Simulation summary

- gaseous Ru(NMe2)3, name: tris(dimethylamido)ruthenium: ωB97M-V without VV10//ωB97X-D3(BJ) dipole moment 0.00 D
- gaseous [Be(NEt2)2]2: PBE0-D3(BJ) dipole moment 0.64 D, HOMO energy -5.56 eV, computed HOMO-LUMO gap 5.32 eV, zero-point energy 1484.4 kJ/mol, standard entropy at 298 K 760 J/(mol K), harmonic wavenumber of the strongest infrared band 3120 cm-1